Computed values

DFT-HSE06 run on PtAuAl2 (space group Fm-3m) finished: calculated band gap = 0.00 eV